At the HSE06 level, Y-site Ni in cubic Y2O3 (Ia-3, No. 206) (charge -2, spin 1/2, on the Y site with 6 O at a mean 2.28 Å, about C1 symmetry, nucleus: O with 4 Y at 2.25 to 2.31 Å, 3.64 Å from the atom with the most spin) shows a ¹⁷O isotropic hyperfine coupling constant of 2.75 MHz, a ¹⁷O anisotropic HFCC A_aniso (A∥ = A_iso + 2A_aniso) of 0.42 MHz, an eQV_zz/h at the ¹⁷O nucleus of -0.74 MHz, an EFG asymmetry parameter η of 0.73, a Voronoi spin population of the atom of -0.010 electrons and an atomic p spin population ρ_p (PAW sphere) of -0.002 electrons.
At the rev-vdW-DF2 level, the reaction AlH3(N(CH3)3)* → AlH2(N(CH3)3)* + H* on Al/Ir-terminated IrAl(110) precovered with 2.9 CH2CHCH2 per nm² (surface cell area 1.02 nm²) (remark: this method missed its lab check on clean surfaces' barriers; a bond is so stretched that an adsorbate may be little more than its pieces; only an estimate, as no saddle converged) shows a forward barrier E_a,fwd, referenced to the adsorbed reactant of 0.45 eV.
At the r2SCAN level, bulk AlAs (F-43m) in which 3.12% of the aluminum sites are occupied by germanium (impurity density 6.8×10²⁰ cm⁻³) (neutral dopants on a regular lattice, r2SCAN cell of the dopant-free crystal, SOC off) (remark: not checked against measurements) shows a valence-band shift ΔE_v relative to the undoped crystal, aligned at the host cores of -0.017 eV, an unfolded spectral weight of the valence band maximum of 100 %, a fraction of the valence band edge state on germanium of 0.7 %, a VB edge exchange splitting (minority spin minus majority spin) of 0.010 eV, a dopant-induced CB edge shift (host-core reference) of -0.022 eV and a spectral weight retained by the conduction band edge of 99 %.
According to PBEsol on HSE06 geometries, Si-site Cd in beta-Si3N4 (charge 0, spin 1, about Cs symmetry, nucleus: N with 2 Si at 1.64 to 1.66 Å and 1 Cd at 2.03 Å, 3.41 Å from the atom with the most spin, mean of 2 alike) has a ¹⁴N Fermi contact hyperfine constant of 1.14 MHz, a ¹⁴N anisotropic hyperfine constant b (A∥ = a + 2b) of 1.66 MHz, a quadrupolar coupling constant C_Q for nitrogen-14 of -1.39 MHz and a Voronoi spin population of the atom of 0.076 electrons.
According to r²SCAN on PBEsol geometries, randomly distributed substitutional Sn on Si sites in CoSi2 (Fm-3m, No. 225) (c = 5.8/100 per lattice site, or 9% relative to Si sites only) has a g(E_F), electronic density of states per atom at the Fermi level of 0.32 states/(eV atom).
According to PBEsol, the band of the rock of CH3 bonded to two Rh (the higher in wavenumber of 2 such; one mode per cell) at the reacting site after the step AlMe3 → AlMe2* + Me* on pristine Rh(111) (cell area 1.0 nm²) (remark: not checked against measurements; the product may have lower forms) has an IR intensity per cell with the field normal to the surface of 0.0 km/mol.
According to CCSD(T)//ωB97X-D3(BJ), the gas-phase dissociative ionization e⁻ + TeMe(OtBu) → Te(OtBu)⁺ + CH3 + 2 e⁻ (remark: not checked against measurements) has a 0 K thermochemical threshold energy of 10.16 eV.
According to harmonic transition-state theory on rev-vdW-DF2, the reaction MoCp2* → Mo(cyclo[CCHCHCHCH])(Cp)* + H* on Mo/Si-terminated tetragonal MoSi2(110) (remark: this method missed its lab check on barriers) has a log10 of the rate constant of the forward reaction in s⁻¹ at 200 °C of 9.9, a log10 of the rate constant of the forward reaction in s⁻¹ at 300 °C of 10.5 and a log10 of the rate constant of the forward reaction in s⁻¹ at 400 °C of 10.9.
At the rev-vdW-DF2 level, an ordered monolayer of the thiol C11H22S (R-SH → RS* + ½ H2, R = undec-10-enyl) on clean copper (100) surface (1-molecule cell, 3.94 molecules/nm²) (remark: without the metal adatoms that real thiolates bind) shows a number of gauche defects in the chains of 0 per cell, an avg. no. of bonds to substrate of 4 per molecule and a mean S_ads–Cu_surf bond length of 2.40 Å.
At the transition-state theory on r²SCAN+rVV10 level, a single Al adatom at a B step (with a triangular microfacet) of Au(111) (remark: this method missed its lab check on barriers; the adatom is metastable, as it's lower once it enters or rearranges the surface) shows a hopping rate per path for step descent at 25 °C of 1.3e+08 s⁻¹, a hopping rate per path for step descent at 100 °C of 1e+09 s⁻¹, a hopping rate per path for step descent at 250 °C of 1.1e+10 s⁻¹ and a hopping rate per path for step descent at 400 °C of 4.1e+10 s⁻¹.
According to transition-state theory with Eckart tunneling on PBE0-D3(BJ)//ωB97X-D3(BJ), the gas-phase protolysis Mo((CH3)3CN)2Cl2 + HI → Mo((CH3)3CN)2ClI + HCl (remark: the same calculation in ωB97M-V missed its lab check on rates) has a common logarithm of the high-pressure limiting rate coefficient in cm³ molecule⁻¹ s⁻¹ at 100 °C of -16.5, a common logarithm of the high-pressure limiting rate coefficient in cm³ molecule⁻¹ s⁻¹ at 200 °C of -15.9, a common logarithm of the high-pressure limiting rate coefficient in cm³ molecule⁻¹ s⁻¹ at 300 °C of -15.4 and a common logarithm of the high-pressure limiting rate coefficient in cm³ molecule⁻¹ s⁻¹ at 400 °C of -15.1.
At the rev-vdW-DF2 with HSE06 band edges level, Pb-site Nb in galena (PbS) (each chemical potential set to the energy per atom of the pure element) (remark: not checked against measurements) shows a ΔH_f (E_F = E_VBM + E_g/2) of -0.49 eV and a ground-state defect charge for E_F − E_V = E_g/2 of 3 e.